Crystal & Space group & System & Functional & Result \\
\hline
CB$_{4}$Cl$_{6}$O & R3m, No. 160 & at 1 GPa & HSE06+D3 & calculated energy gap 5.34 eV \\
VRuFe$_{2}$ & P4/mmm, No. 123 & - & PBEsol+SOC & electronic DOS in a window of about ±0.2 eV centered on the Fermi energy 1.061 states/eV per atom; maximum spin magnetic moment on a single atom 1.244 Bohr magnetons; max. abs. orbital moment on a single atom 0.040 Bohr magnetons \\